| Crystal | Symmetry | Case | Functional | Remark | Result | experiment |
|---|---|---|---|---|---|---|
| Ta<sub>6</sub>Mo(001) | C2/m | film 21.7 angstroms in thickness | PBE | - | electronic density of states near the Fermi level (within about 0.2 eV) 1.071 states/eV per atom | - |
| C<sub>2</sub>Si(11-20) | P3m1 | film 7.4 angstroms in thickness | SCAN | - | work function φ 4.89 eV | - |
| Sc2AlN3 | C2/m | O substituting for N (site 4 of 4), 16.7% O | PBE | doubtful: the result may have an error that comes from the set-up or the analysis | average distance from the dopant site to its 6 nearest neighbors 2.308 angstrom | - |
| Zn4Te3Se | P-43m | - | PBEsol | - | bulk modulus B 53 GPa | - |
| wurtzite GaSb(11-20) | - | film 8.6 angstroms in thickness | SevenNet-l3i5 (machine-learned potential) | - | surface energy γ 0.39 J/m2 | - |
| AlTaCSi | R3m | (11-20) surface, 9.2 Å film | PBE | - | ⟨d<sub>NN</sub>⟩ 2.172 angstrom; slab thickness between the outermost nuclei 7.884 angstrom; minimum atomic pair distance r<sub>min</sub> 1.989 angstrom | - |
| W2GeSiO8 | Cmmm | N substituting for O (next to 1 Si), 6.25% N | PBE | - | electronic density of states near the Fermi level (within about 0.4 eV) 0.146 states/eV per atom | - |
| ordered InP<sub>0.5</sub>Sb<sub>0.5</sub> | P3m1 | - | PET-OMat-S (machine-learned potential) | - | atomic volume 31.4 Å³/atom | - |
| ordered Ge<sub>1.5</sub>Si<sub>1.5</sub>N<sub>4</sub> | Cc | - | SevenNet-0+D3(BJ) (machine-learned potential) | - | bulk modulus B 188 GPa | - |
| WN(10-10) | P6<sub>3</sub>/mmc | film 9.8 angstroms in thickness | PBEsol | - | electronic density of states near the Fermi level (within about 0.2 eV) 0.288 states/eV per atom | - |
| 4H-ZnS | P63mc | - | PBEsol | - | unit cell dimension a 3.789 angstrom; c 12.40 angstrom | a = 3.82, c = 12.48 Å (4H) |
| ordered TaWSe<sub>2.5</sub>Te<sub>1.5</sub> | P3m1 | neutral Te on the W site (Te<sub>W</sub>) (next to 6 Se), vs. pure elements, 36 atoms/cell | PET-OMat-S (machine-learned potential) | doubtful: it includes the strain energy of another functional's geometry | defect formation enthalpy ΔH<sub>f</sub> 4.01 eV | - |
| TiMo5 | P2/m | (100) surface, 8.3 Å film | WC | - | electronic density of states near the Fermi level (within about 0.2 eV) 0.975 states/eV per atom | - |
| CoCu | P-6m2 | (11-20) surface, 8.6 Å film | PBEsol | - | ⟨d<sub>NN</sub>⟩ 2.367 angstrom; slab thickness between the outermost nuclei 7.375 angstrom; minimum atomic pair distance r<sub>min</sub> 2.276 angstrom | - |
| Co<sub>3</sub>Ru | P6<sub>3</sub>/mmc | Ir substitutional on Ru (Ir<sub>Ru</sub>), 1/6 substitution | PBEsol | - | unit cell dimension a 5.022 angstrom; c 4.005 angstrom; average distance from the dopant site to its 12 nearest neighbors 2.508 angstrom; volumetric strain based on volume per atom 0.534 % | - |
| Zn5S3Se2 | C2 | (100) surface, 4.3 Å film | PET-OMat-S (machine-learned potential) | - | surface energy γ 0.57 J/m2 | - |